{"compound": "gaseous [GaCl2(NMe2)]2", "method": "PBE0-D3(BJ)", "d_Ga-Cl (central atom-ligand bond) [Å]": 2.144, "d_Ga-N (central atom-ligand bond) [Å]": 1.992, "intrinsic atomic orbital charge on the central Ga [e]": 0.81, "Bader charge of the central Ga atom [e]": 1.66, "spacing between the two central atoms [Å]": 2.830}